Calculated properties

Crystal; Space group; Case; Method; Remark; Result
o-hafnia; Pca2₁; Ti substitutional on Hf, charge +1, spin 1/2, about C1 symmetry, nucleus: O with 1 Ti at 1.89 Å and 2 Hf at 2.22 to 2.52 Å, 2.29 Å from the atom with the most spin; PBEsol on HSE06 geometries; "a lower, rearranged state exists; the electron may be partly the host's own"; "isotropic ¹⁷O hyperfine coupling a -25.4 MHz; axial ¹⁷O hyperfine coupling b (A∥ = a + 2b) -52.9 MHz; quadrupole coupling eQVzz/h of ¹⁷O -4.98 MHz; net spin on the atom (in its Voronoi cell) 0.348 electrons"
the aqueous oxidation of the Ge-Ge bond of GeH(GeH3)(OH)-GeH3 (a cluster model of germanium) by H2O2 with F⁻; -; 3 further explicit waters, etchant at 1 mol/L, its parts already together, an alternative to the lowest path found, multistep oxidation; ωB97M-V/SMD//B3LYP-D4; "this method missed its lab check; ωB97M-V's barriers for Ge and SiGe are far above those from measured etch rates"; Gibbs energy barrier at 25 °C (largest rise from the reactants or any minimum reached first) 151.3 kJ/mol
amorphous In-Ga-Zn-O (In:Ga:Zn = 1:4:1); -; "O atom (bonded to 3 Ga and 1 Zn; 2.84 Å from the defect) at interstitial H (charge +1; as a hydroxyl; nearest metals Zn at 2.5 Å, Ga at 2.6 Å, In at 2.6 Å, Ga at 2.8 Å and Ga at 2.8 Å)"; r2SCAN; "such values missed their lab check; a learned potential made the glass; includes a lasting rearrangement of the glass"; "quadrupole coupling C_Q of ¹⁷O 2.02 MHz; field-gradient asymmetry η 0.76"
a-HfSiO₄; -; reaction Hf-O + H2S → Hf-SH + H-O of one molecule with one Hf-O bond, at one 2 Å bond picked for a low transition state, with the attacked Hf bonded to 6 O, and the leaving O to 1 Si and 1 Hf at an angle of 164° to the bond; r2SCAN+rVV10; "a learned potential made the glass; other bonds change too; the attacked bond doesn't fully break"; zero-point correction to the reaction energy (from the free gas and the empty glass) 0.17 eV
gallium zinc oxide (amorphous, 2 Ga per 1 Zn); -; "O atom (bonded to 1 Ga and 2 Zn; 3.45 Å from the defect) at an O vacancy (charge 0; the missing O was bonded to 2 Ga and 1 Zn; nearest metals Ga at 1.5 Å, Ga at 1.6 Å, Zn at 2.4 Å, Zn at 3.1 Å and Ga at 3.2 Å)"; r2SCAN; "such values missed their lab check; a learned potential made the glass"; "quadrupole coupling C_Q of ¹⁷O 4.36 MHz; field-gradient asymmetry η 0.25"
unpassivated tetragonal W₂N(001) slab with the β-Mo₂N structure; -; ordered monolayer of the carboxylic acid C9H18O2 (R-COOH → RCOO* + ½ H2, R = octyl), 3.64 molecules per nm², 2 per cell; r2SCAN+rVV10 on rev-vdW-DF2 geometries; "not checked against measurements; the uncoated surface has a lower, rebuilt form"; reaction energy per molecule (from the uncoated surface and the gas, negative if favourable) -3.55 eV
bare θ-TaN(0001), ending in Ta; -; "surface Ta atom (bonded to H and 3 N, and to C of the adsorbate; level with the adsorbate-free surface's top heavy atom) beside reacted SiMe3(NMe2) (split into C4H12NSi (on Ta), CH2 (on Ta) and H (on Ta)), coverage 1.12 per nm²"; PBEsol ΔSCF on r2SCAN+rVV10 geometries; "its lab check passed, but had no case like this; the surface is metastable, as it has a lower form; its calibration, in a metal, may not carry over; other products may be lower"; core-level Ta 4f7/2 binding energy (from the Fermi level, calibrated to one measured line) 22.73 eV
hydroxylated β-Ga₂O₃(010) (5.8 terminal OH/nm², 5.8 bridging OH/nm²); -; "Ti atom (in Cl3Ti; bonded to 3 Cl, and to 3 O of the surface) of the adsorbed product of the step O-H* + TiCl4 → O-TiCl3* + HCl, coverage 0.73 per nm²"; r2SCAN+rVV10; the product may have lower forms; "shortest bond length Ti-Cl 2.27 Å; longest bond length Ti-Cl 2.34 Å; shortest bond length Ti-O (to the surface) 1.88 Å; longest bond length Ti-O (to the surface) 2.11 Å; height above the adsorbate-free surface's top heavy atom 0.1 Å"
Si(100)-(2×1) slab with one OH at the same end of every dimer in a row and one H at the opposite end; -; "surface Si atom (bonded to 3 Si, and to Si of the adsorbate; 1.5 Å below the adsorbate-free surface's top heavy atom) beside reacted SiH2 (turned into H3OSi (with OH from the slab, on Si)), coverage 0.85 per nm²"; HSE06 ΔSCF on r2SCAN+rVV10 geometries; "its lab check passed, but had no case like this; the surface is metastable, as it has a lower form; other products may be lower"; "core-level Si 2p3/2 binding energy (from the vacuum level of the adsorbate-free surface, calibrated to one measured line) 103.68 eV; core-level Si 2p3/2 binding-energy shift (relative to the substrate's own line) 0.00 eV"
ML ZrS₂ atop polar ML CuGaP₂Se₆; -; √3×√3 on 1×1 cells, rotated by 30°, the polar layer strained to fit, the polar layer's dipole towards ZrS2, which lies on its side with the Cu; rev-vdW-DF2 with spin-orbit coupling; not checked against measurements; "valence band offset (ZrS2's edge minus the polar layer's) -0.891 eV; valence band edge of ZrS2 relative to the vacuum below the polar layer -6.678 eV; conduction band offset (ZrS2's edge minus the polar layer's) -0.640 eV; conduction band edge of ZrS2 relative to the vacuum below the polar layer -5.596 eV"
V_S–Cl complex near the a-HfO₂/1L-WS₂ interface; -; 1.5 Å into the monolayer WS2 from interface 1; HSE06+D3(BJ); "one site in one model; a metastable level; includes a wider rearrangement of the stack; this method missed its lab check"; transition level above valence band of monolayer WS2 (+1/0) 1.65 eV
zinc-blende GaP; F-43m; S on P's site next to a vacancy of Ga, charge 0, spin 1, about C3v symmetry; DD-PBE0 on HSE06 geometries; -; "net spin on all the Ga atoms 0.19 electrons; net spin on all the P atoms 1.80 electrons; net spin on all the S atoms 0.01 electrons"
cassiterite (tin dioxide); -; Ca substitutional on Sn, net spin 2 μB at charge 0 and 1 μB at charge -1; DD-r2SCAN; "the carrier changes its orbital on the way; from an extrapolated curve; such barriers missed their lab check, and real ones can be far lower"; "classical capture barrier from the configuration-coordinate curves (electron capture at charge 0) 0.20 eV; classical capture barrier from the configuration-coordinate curves (hole capture at charge -1) 0.02 eV"
fully strained Si₀.₅Ge₀.₅ on Si(001); -; "Ge atom (bonded to 2 Si at 2.40 to 2.41 Å and 1 Ge at 2.58 Å; 2.1 Å from the defect's centre; 2.2 Å into the Si0.5Ge0.5 from the interface) at a Ge vacancy (charge 0; 0.7 Å into the Si0.5Ge0.5 from the interface) in a stack"; r2SCAN ΔSCF on HSE06 geometries; "atoms' shifts narrowly missed their lab check; one small model of the interface; includes a wider rearrangement of the stack; atoms move off their sites"; core-level Ge 2p binding-energy shift (relative to the mean line inside the Si0.5Ge0.5 without the defect) -0.18 eV
N_O in a-InGaZnO₄; -; at an O site originally bonded to Ga at 1.92 Å, Zn at 2.00 Å, Ga at 2.11 Å, In at 2.25 Å; HSE06 (relaxed in HSE06); "a learned potential made the glass; not checked against measurements, and a related check on crystals missed; one site in one model; includes a lasting rearrangement of the glass"; "transition level below conduction band (0/-1) 1.33 eV; transition level above valence band (0/-1) 1.13 eV"
thermal Ru ALD on a Ru(10-15) surface with (EtCp)Ru(DMPD) as precursor followed by O₂ and finally H₂; -; doses: 10 Pa for 2 s then 100 Pa for 10 s then 100 Pa for 10 s, with 5 s purges, dmpd: 2,4-dimethylpentadienyl; a mean-field microkinetic model on r2SCAN+rVV10//rev-vdW-DF2 (worse than guessing on published processes); "this model missed its lab check; every site acts as a step edge in the model; the precursor already loosens a ligand as it lands; the model has no sink for the precursor's carbon, so any that stays limits growth; no sign that the precursor is stable"; highest temperature of the ALD window (scanned from 50 to 400 °C) 400 °C
indium gallium oxide (amorphous, 1 In per 2 Ga); -; "Ga atom (bonded to 4 O; 2.40 Å from the defect) at interstitial H (charge -1; as a hydroxyl; nearest metals Ga at 2.4 Å, Ga at 2.4 Å, Ga at 2.5 Å, Ga at 2.7 Å and In at 2.9 Å)"; r2SCAN; "not checked against measurements; a learned potential made the glass; metals trap two of the electrons, and in HSE06 such forms are almost never as stable as charge +1; includes a lasting rearrangement of the glass; without the cell's charged background, about 0.2 eV higher per unit of positive charge; with the core hole its sign may differ"; "initial-state Ga 1s binding-energy shift (relative to its element's mean in the defect-free film) 0.68 eV; initial-state Ga 1s binding-energy shift (relative to the same atom without the defect) 0.31 eV"
SiH₃N(CH₃)₂* → SiH₂N(CH₃)₂* + H* step on Si-terminated t-MoSi₂(112) at a (CH₃)₃CN precoverage of 2.4 nm⁻²; -; 1.65 nm² cell; rev-vdW-DF2; -; "Si-H distance in the transition state (breaking bond) 1.83 Å; magnitude of the transition state's imaginary frequency (rigid slab) 318 cm-1; net Bader charge on the adsorbate in the transition state -0.30 e; zero-point correction to the forward barrier -0.05 eV"
amorphous In-Ga oxide (In:Ga = 2:1); -; "O atom (bonded to 4 In; 3.53 Å from the defect) at an O vacancy holding one H (charge -1; as H on metal; the missing O was bonded to 2 In and 1 Ga; nearest metals Ga at 1.9 Å, In at 2.1 Å, In at 2.3 Å, In at 3.2 Å and Ga at 3.3 Å)"; LAK on r2SCAN geometries; "such values missed their lab check; a learned potential made the glass; metals trap two of the electrons, and in HSE06 such forms are almost never as stable as charge +1"; quadrupole coupling C_Q of ¹⁷O 2.97 MHz
Sc in place of one Pt atom 4.0 Å below the Si-terminated PtSi(011) surface; -; axes b < a < c; r2SCAN+rVV10 on rescaled rev-vdW-DF2 geometries; the same calculation in rev-vdW-DF2 missed its lab check on pure metals; substitution energy (Sc taken from solid Sc, Pt returned to solid Pt) 0.49 eV
oxygen vacancy with an added hydrogen atom near the interface of orthorhombic Hf₀.₅Zr₀.₅O₂(100) deposited on amorphous SiO₂; -; 3.0 Å into the orthorhombic Hf0.5Zr0.5O2 from interface 1; r2SCAN; "one site in one model; the passivant doesn't stay bonded at the defect; a nearby site is lower; a lower state of another sort isn't counted; its depth differs with its charge; the same calculation in HSE06 missed its lab check"; transition level above valence band of orthorhombic Hf0.5Zr0.5O2 (+3/+1) 2.12 eV
α-quartz GeO2; P3121; Y on Ge's site, charge +2, spin 3/2, about C1 symmetry; HSE06; "a lower, rearranged state exists; a state with opposed spins is lower; the ground state is unsure"; "net spin on all the Ge atoms -0.03 electrons; net spin on all the O atoms 3.04 electrons; net spin on all the Y atoms -0.01 electrons"
complex formation equilibrium [Ru(H₂O)₆]³⁺ + C₆H₁₈N₄ ⇄ [Ru(C₆H₁₈N₄)(H₂O)₂]³⁺ + 4 H₂O in aqueous medium; -; ligand, in any protonation state: triethylenetetramine; LC-ωPBE-D3(BJ)/SMD//B3LYP-D4 with no outer waters; "the same calculation in ωB97M-V/SMD missed its lab check; the method's mean absolute error on like measurements is 10.4 log units"; log10 of the binding constant at 25 °C 60.0
clean (111) surface of Cu₂O; -; "C atom (in C11H19O2; bonded to 3 H and C; one of 6 alike) of reacted 2,2,6,6-tetramethyl-3,5-heptanedione (enol) (split into C11H19O2 (on Cu) and H (on O)), coverage 0.81 per nm²"; PBEsol ΔSCF on r2SCAN+rVV10 geometries; "not checked against measurements; another termination may be more stable; the surface is metastable, as it has a lower form; includes a rearrangement of the slab; other products may be lower"; core-level C 1s binding-energy shift (relative to C bonded to 3 H and C in gaseous Hthd, a mean over 6 such atoms) -0.72 eV
gaseous YCl2(NMe2); -; name: dichloro(dimethylamido)yttrium; binary-encounter-Bethe (BEB) theory on Hartree-Fock orbitals with an ωB97M-V threshold; not checked against measurements; "peak total electron-impact ionization cross section 18.0 Å²; electron energy at the peak of the ionization cross section 72 eV"
a-MgAl₂O₄; -; one N2 molecule, at one cell's lowest site, centred 1.59 Å from the nearest atom of the undisturbed glass, closest contact N to Mg 2.27 Å; r2SCAN+rVV10; "not checked against measurements; a learned potential made the glass; bonds of the glass change"; "solution energy (from the free gas, negative if bound) 0.91 eV; zero-point correction to the solution energy 0.07 eV"
substitutional P on the Ta site in amorphous TaC; -; mean over sites; r2SCAN; "not checked against measurements; a learned potential made the glass"; substitution energy (against bulk P and bulk Ta) 3.11 eV
hexagonal lanthana; -; Cu substitutional on La, charge +2, spin 1, about C1 symmetry, nucleus: Cu with 4 O at 1.84 to 1.88 Å and 2 La at 3.21 to 3.22 Å, part of the defect, 3.66 Å from the atom with the most spin; HSE06; a lower, rearranged state exists; "net spin on the atom (in its Voronoi cell) -0.003 electrons; net d spin on the atom (in its PAW sphere) -0.001 electrons"
pseudomorphic Si0.75Ge0.25 on Si(001); -; "Si atom (bonded to 1 H at 1.59 Å and 3 Si at 2.32 to 2.34 Å; bonded to the added H; 7.4 Å into the Si0.75Ge0.25 from the other interface) at interstitial H (charge +1; 8.3 Å into the Si0.75Ge0.25 from the interface) in a stack"; HSE06; one small model of the interface; intrinsic-atomic-orbital (IAO) charge of Si (ground state) 0.22 e
monoclinic BiSbTe₃; P2/m; Cl substitutional on Te, an ordered alloy, on the 1e site with 2 Sb + 4 Bi neighbours at a mean 3.23 Å, with the pure elements as reservoirs; rev-vdW-DF2 with HSE06 band edges; "an unsure finite-size correction; not checked against measurements"; "formation energy with Fermi level in mid gap -0.96 eV; most stable charge with Fermi level in mid gap 1 e"
a-SiO₂ surface at a coverage of 4.1 OH/nm²; -; band of the O-H stretch of weakly hydrogen-bonded OH bonded to Si (one mode per cell) at the reacting site after the step O-H* + O-Hf(NEtMe)3* → (O)2Hf(NEtMe)2* + HNEtMe (earlier: Hf(NEtMe)4 binds at O-H and loses NEtMe as HNEtMe), 1.5 nm² cell; rev-vdW-DF2; "such values missed their lab check in r2SCAN+rVV10; one small patch, and a learned potential made the glass; the product may have lower forms"; harmonic wavenumber 3625 cm-1
SiH₃CH₃(ads) → CH₃(ads) + SiH₃(ads) on CoSi₂(111) (Si termination, Co precoverage 5.4 nm⁻²); -; 1.12 nm² cell; harmonic transition-state theory on rev-vdW-DF2; "this method missed its lab check on clean surfaces' barriers; an adsorbed state may be short-lived; it may split as it lands; only an estimate, as no saddle converged"; "log10 of the forward rate constant in s⁻¹ (200 °C) 4.7; log10 of the forward rate constant in s⁻¹ (300 °C) 5.9; log10 of the forward rate constant in s⁻¹ (400 °C) 6.8"